crystal; symmetry; system; method; result
ruthenium monosilicide; Pm-3m, #221; fully relaxed (112)[11-1] shear deformation; RPBE; "shear force per unit deformed area at 1.4% shear strain 1.58 GPa; shear force per unit deformed area at 3.5% shear strain 4.01 GPa; shear force per unit deformed area at 7% shear strain 7.94 GPa; shear force per unit deformed area at 10.5% shear strain 11.4 GPa"
TaAl3; I4/mmm; D022 structure, under a constant hydrostatic pressure of 8 GPa, in shear on (001) along [010], other stresses relaxed, stress and strain counted from the hydrostatic state; PBEsol; "shear force per unit deformed area at 1.4% shear strain 1.82 GPa; shear force per unit deformed area at 3.5% shear strain 4.51 GPa; shear force per unit deformed area at 7% shear strain 8.78 GPa; shear force per unit deformed area at 10.5% shear strain 12.6 GPa; shear force per unit deformed area at 14% shear strain 15.9 GPa; shear force per unit deformed area at 17.5% shear strain 18.3 GPa"